We ran DD-RSH-CAM on B on O's site in HfZrO4 [P21] (an ordered alloy, on the 2a site with 2 Zr + 1 Hf + 1 O neighbours at a mean 2.21 Å) and found that its d_NN(B–O) at q = +3 is 1.48 Å, its off-centre displacement of the B atom at charge +3 is 1.27 Å, its d_NN(B–O) at q = +2 is 1.44 Å, its off-centre displacement of the B atom at charge +2 is 1.39 Å, its d_NN(B–O) at q = +1 is 1.50 Å and its off-centre displacement of the B atom at charge +1 is 1.30 Å.